First-principles data

reaction Ru(acac)(CO)2* → Ru(acac)(CO)* + CO* on Al/Ru-terminated RuAl(110), acac: acetylacetonate | rev-vdW-DF2 (remark: this method puts whole depositions too far uphill) | ΔE_rxn (species adsorbed separately): -0.36 eV
CCHCHCHC(ads) → CHCHC(ads) + CHC(ads) on O-covered Rh(211), initial O coverage 5.6 atoms nm⁻², 1.07 nm² cell | optB88-vdW//rev-vdW-DF2 (remark: not checked against measurements; the layer rearranges into a higher form than its reference, and a lower one may exist; the search may have missed a lower arrangement of the layer) | ΔE_rxn (species adsorbed separately): 0.76 eV
reaction Cu(dmap)2* → Cu(CH3N(CH3)CH2C(CH3)O)(dmap)* + H* on Al/Cu-terminated η2-CuAl(001) (axes b < c < a), dmap: 1-dimethylamino-2-propoxide | optB88-vdW//rev-vdW-DF2 (remark: this method puts whole depositions too far uphill) | ΔE_rxn (species adsorbed separately): 0.63 eV
CH2C(O)CHC(CH)O* dissociation into CH2C(O)CHCO* and CH* on Pt(111) | r²SCAN+rVV10//rev-vdW-DF2 (remark: not checked against measurements) | ΔE_rxn (species adsorbed separately): -0.83 eV
dissociation of adsorbed Al(N(CH3)2)(cyclopentadienyl) into adsorbed Al(N(CH3)2) and adsorbed cyclopentadienyl on the Al-terminated (10-11) surface of Ni2Al3 | RPBE//rev-vdW-DF2 (remark: this method puts whole depositions too far uphill) | ΔE_rxn (species adsorbed separately): -0.30 eV
reaction CH3C(C)NCCHN* → CH3C(C)NC* + HCN* on Al/Co-terminated CoAl(110) precovered with 2.2 I per nm², 0.91 nm² cell | r²SCAN+rVV10//rev-vdW-DF2 (remark: not checked against measurements; the energy of spin polarization is rev-vdW-DF2's; the slab's lower magnetic state isn't used) | ΔE_rxn (species adsorbed separately): -0.77 eV
reaction MoOCl4* + SiCl3* → MoOCl3* + SiCl4* on the Si-terminated Mo5Si3(110) surface | RPBE//rev-vdW-DF2 (remark: this method puts whole depositions too far uphill; a bond is so stretched that an adsorbate may be little more than its pieces) | ΔE_rxn (species adsorbed separately): -0.35 eV
bond-breaking step that turns adsorbed HN(CH3)2 into adsorbed N(CH3)2 plus hydrogen adatom on Si/Ti-terminated Ti5Si3(0001) | RPBE//rev-vdW-DF2 (remark: not checked against measurements; the program warned about an electronic state) | ΔE_rxn (species adsorbed separately): -1.07 eV